C1 Ge1 Si2(100) slab (Pmn21), 9.7 Å thick film
functional: DFT (PBE)
remark: doubtful: it includes the strain energy of another functional's geometry
specific surface energy: 0.5 J m-2

Au1 Pd1(11-20) slab (P-6m2), 8.4 Å thick film
functional: EAM (force field)
specific surface energy: 1.4 J m-2

dhcp Al (P63/mmc), (0001) surface, 4.6 Å film
functional: CHGNet 0.3.0 (machine-learned potential)
specific surface energy: 0.4 J m-2
observed: Al (Fm-3m): mean surface energy 0.98 J/m²

Cs1 In1 Te3(010) slab (P21/c), 13.3 Å thick film
functional: DFT (PBE)
remark: doubtful: it includes the strain energy of another functional's geometry
specific surface energy: 0.1 J m-2

Mg3 S1 Se2(10-10) slab (P-3m1), 9.8 Å thick film
functional: PET-OMat-S+D3(BJ) (machine-learned potential)
specific surface energy: 1.4 J m-2

Al1 Ni1(10-10) slab (R-3m), 7.0 Å thick film
functional: PET-OMat-S (machine-learned potential)
specific surface energy: 1.3 J m-2

Zr4CAs4 (I4/mmm), (100) surface, 9.3 Å film
functional: DFT (PBEsol)
specific surface energy: 0.7 J m-2

ordered PbS0.5Se0.5(11-20) slab (R-3m), 8.6 Å thick film
functional: PET-OMAD-S (machine-learned potential)
specific surface energy: 0.3 J m-2

Na2 Te1(110) slab (Fm-3m), 10.2 Å thick film
functional: DFT (PBE)
remark: doubtful: it includes the strain energy of another functional's geometry
specific surface energy: 0.3 J m-2

Pt3 Sc2 Si2(010) slab (Pbam), 4.4 Å thick film
functional: DFT (PBE)
specific surface energy: 1.7 J m-2

FeSi-type RuGe(001) slab, 7.3 Å thick film
functional: rSCAN
remark: doubtful: it includes the strain energy of another functional's geometry
specific surface energy: 1.8 J m-2

Nb1 O6 Ru1 Sr2(100) slab (I4/m), 5.6 Å thick film
functional: DFT (PBEsol)
specific surface energy: 1.1 J m-2

In3 Sr1(0001) slab (P63/mmc), 7.5 Å thick film
functional: PBE+D3(BJ)
remark: doubtful: it includes the strain energy of another functional's geometry
specific surface energy: 0.7 J m-2

TaNbN2 (Imm2), (100) surface, 4.4 Å film
functional: PET-OMat-S (machine-learned potential)
specific surface energy: 2.7 J m-2

Pd (Fm-3m), (001) surface, 5.8 Å film
functional: DFT (PBE)
remark: doubtful: it includes the strain energy of another functional's geometry
specific surface energy: 1.5 J m-2
observed: Pd (fcc, Fm-3m): mean surface energy 2.1 J/m²

In2 N1 P1(11-20) slab (P3m1), 5.8 Å thick film
functional: PET-OMAD-S (machine-learned potential)
specific surface energy: 0.7 J m-2